According to PBE, YNi2B2C (I4/mmm) (-2% biaxial strain in the (001) plane) has a strain along the (001) plane normal of 1.945 %.
At the PBE level, In4GaPAs4 (I4mm) (+1.5% biaxial strain in the (001) plane) shows a strain along the (001) plane normal of -0.689 %.
At the r2SCAN level, ordered NaAgSe0.25S0.25Te0.5 (I4mm, tetragonal) (ε_biax = +1.2% in the (001) plane) shows a strain along the (001) plane normal of -1.036 %.
At the PBE level, Al2 Co1 Pt1 (P4/mmm, tetragonal) (ε_biax = +1% in the (001) plane) shows a strain along the (001) plane normal of -1.175 %.
According to PBEsol, O6 Ru1 Sr2 Ti1 (P4/mmm, tetragonal) (ε_biax = -2.25% in the (001) plane) has a strain along the (001) plane normal of 1.399 %.
According to r2SCAN, TaNbGa6 (P4/mmm) (-1.5% biaxial strain in the (001) plane) has a strain along the (001) plane normal of 0.665 %.
According to PBE, Fe3 Ga1 Ge1 Mn3 (P4mm, tetragonal) (ε_biax = +1.5% in the (001) plane) has a strain along the (001) plane normal of -2.146 %.
According to PBEsol, ordered In0.125Ga0.625Al0.25N (I-4m2, tetragonal) (ε_biax = +1% in the (001) plane) has a strain along the (001) plane normal of -1.131 %.
According to PBEsol, Ruddlesden–Popper Li2SrNb2O7 (I4/mmm, tetragonal) (ε_biax = +1% in the (001) plane) has a strain along the (001) plane normal of -1.363 %.
According to PBEsol, InAlP2 (P-4m2) (+2% biaxial strain in the (001) plane) has a strain along the (001) plane normal of -2.272 %.
According to PBEsol, ordered Hf0.5Zr0.5O2 (P-4m2, tetragonal) (ε_biax = +1.6% in the (001) plane) has a strain along the (001) plane normal of -0.615 %.
At the PBEsol level, umangite (Cu3Se2) (ε_biax = +1.5% in the (001) plane) shows a strain along the (001) plane normal of -1.845 %.
At the r2SCAN level, O8 P1 V1 Y2 (I-4m2, tetragonal) (ε_biax = -2% in the (001) plane) shows a strain along the (001) plane normal of 1.166 %.
At the PBE level, Ruddlesden-Popper Sr3Mo2O7 (I4/mmm) (-2% biaxial strain in the (001) plane) shows a strain along the (001) plane normal of 1.620 %.
At the PBEsol level, tetragonal BaFe2As2 (I4/mmm) (+2.4% biaxial strain in the (001) plane) shows a strain along the (001) plane normal of -3.182 %.
At the PBEsol level, AgTlI2 (I4/mcm) (-1% biaxial strain in the (001) plane) shows a strain along the (001) plane normal of 0.950 %.
At the PBE level, Ge1 Hf1 O8 Ti1 Zr1 (I-4, tetragonal) (ε_biax = +3% in the (001) plane) shows a strain along the (001) plane normal of -2.298 %.
At the PBE level, layered perovskite Sr2RuO4 (I4/mmm) (+1.6% biaxial strain in the (001) plane) shows a strain along the (001) plane normal of -1.192 %.
According to PBE, Ca2 O6 Sc1 V1 (I4/m, tetragonal) (ε_biax = +2% in the (001) plane) has a strain along the (001) plane normal of -1.229 %.
According to PBEsol, ordered InAs0.5Sb0.5 (P-4m2, tetragonal) (ε_biax = +2% in the (001) plane) has a strain along the (001) plane normal of -2.376 %.
At the PBEsol level, low cristobalite (SiO2) (ε_biax = +1.5% in the (001) plane) shows a strain along the (001) plane normal of 0.619 %.
At the r2SCAN level, RuPt (P4/mmm) (-0.8% biaxial strain in the (001) plane) shows a strain along the (001) plane normal of 0.856 %.
At the PBEsol level, C1 Fe2 In2 Se1 (P4mm, tetragonal) (ε_biax = -0.8% in the (001) plane) shows a strain along the (001) plane normal of 0.841 %.
According to PBE, CuAu-ordered GaSb0.5As0.5 (P-4m2, tetragonal) (ε_biax = +0.5% in the (001) plane) has a strain along the (001) plane normal of -0.415 %.
At the r2SCAN level, Al6 Ni2 Pt1 Rh3 (P4mm, tetragonal) (ε_biax = -1.5% in the (001) plane) shows a strain along the (001) plane normal of 2.445 %.
According to PBEsol, ordered Zr0.5Ti0.5N (P4/mmm, tetragonal) (ε_biax = -1.6% in the (001) plane) has a strain along the (001) plane normal of 0.576 %.
According to PBEsol, WSiC2 (I-42d) (-2% biaxial strain in the (001) plane) has a strain along the (001) plane normal of 2.600 %.
According to PBEsol, Zr3HfO8 (P-4m2) (+1% biaxial strain in the (001) plane) has a strain along the (001) plane normal of -0.397 %.
At the PBEsol level, ZrTiO4 (I-4m2) (+2% biaxial strain in the (001) plane) shows a strain along the (001) plane normal of -2.515 %.
At the PBE level, Mg1 Si8 Ti11 (P4/m, tetragonal) (ε_biax = -0.8% in the (001) plane) shows a strain along the (001) plane normal of 0.827 %.
According to PBE, Cd2 Te3 Zn1 (I-4m2, tetragonal) (ε_biax = -3% in the (001) plane) has a strain along the (001) plane normal of 3.548 %.
According to r2SCAN, O9 Te1 W2 (P4/mmm, tetragonal) (ε_biax = +2% in the (001) plane) has a strain along the (001) plane normal of -0.213 %.